Simulation summary

We ran optB88-vdW//rev-vdW-DF2 on the surface reaction PH2_ads → PH_ads + H_ads on CoSi(100), Co/Si termination (remark: the same calculation in rev-vdW-DF2 missed its lab check) and found that its activation barrier from the adsorbed reactant is 0.34 eV. We ran r2SCAN+rVV10 on perovskite-structured BaTiO3 with 1 vacancy on the Ba sublattice and 1 on the O sublattice per 8 f.u. (lowest arrangement found, stress-free) (remark: not checked against measurements) and found that its energy relative to 0.875 perovskite BaTiO3 + 0.125 rutile TiO2 is 404.5 meV per formula unit. When solid Al(NMe3)2Cl3 (molecular crystal, space group Pnma, 4 formula units per primitive cell) is calculated with rev-vdW-DF2 (remark: this method missed its lab check on differences between like compounds; this functional's sublimation energies depend on the pseudopotentials), the static sublimation energy (no vibrations) is 102.5 kJ/mol, the sublimation enthalpy at 298 K (estimated as the static energy minus 2RT) is 97.6 kJ/mol, the energy to separate the crystal into unrelaxed molecules is 104.1 kJ/mol and the energy change of a free molecule on relaxing from its shape in the crystal is -1.5 kJ/mol. We ran ωB97X-D3(BJ) on the gas-phase ligand exchange ScCl3 + SiH3N(CH3)2 → Sc(N(CH3)2)Cl2 + SiH3Cl and found that its Sc-N distance (new bond in the first product) is 1.93 Å, its Sc-N Mayer bond order (new bond in the first product) is 1.08, its Hirshfeld charge on the Sc in the first product is 0.68 e, its Si-Cl distance (new bond in the second product) is 2.05 Å, its Si-Cl Mayer bond order (new bond in the second product) is 1.13 and its Hirshfeld charge on the Si in the second product is 0.34 e. When an O atom (neighbours Ga at 1.90 Å (which has 4 O), Ga at 1.96 Å (4 O), Zn at 1.99 Å (3 O), Zn at 2.19 Å (4 O); 2.9 Å from the defect) at an O vacancy holding one H (charge 0; as H on metal; the missing O was bonded to 1 Ga and 2 Zn; nearest metals Ga at 1.6 Å, Zn at 1.7 Å, Zn at 2.3 Å, Ga at 3.2 Å and Ga at 3.4 Å) in Ga-Zn-O in the amorphous phase (Ga:Zn at. ratio 1:1) is calculated with DFT (r2SCAN) (remark: a learned potential made the glass; this form is never the stable one in HSE06), the net s spin on the atom (in its PAW sphere) is 0.004 electrons and the net p spin on the atom (in its PAW sphere) is 0.043 electrons. We ran hybrid DFT (HSE06) on substitutional C on the O site in ordered Hf0.5Zr0.5O2 [Pc, monoclinic] (polar orthorhombic phase, Hf and Zr in alternate (001) planes, charge +1, spin 1/2, on the O site with 2 Hf and 2 Zr at a mean 2.19 Å, about C1 symmetry, nucleus: O with 2 Zr at 2.04 to 2.27 Å and 1 Hf at 2.08 Å, 2.57 Å from the atom with the most spin) (remark: this charge is never the stable one) and found that its net p spin on the atom (in its PAW sphere) is 0.028 electrons. We ran PBE0-D3(BJ)//ωB97X-D3(BJ) on the gas-phase dissociation AlMe(NH3) → Al(NH3) + CH3 (remark: not checked against measurements; a structure keeps a stray imaginary mode) and found that its bond dissociation energy at 0 K is 2.83 eV. We ran PBEsol on HSE06 geometries on the mean line of the regular O atoms inside the amorphous SiO2 in a stack of SiO2 on the (0001) and (000-1) surfaces of 4H-SiC (remark: one small model of the interface) and found that its standard deviation over atoms of the initial-state O 1s shift is 0.14 eV.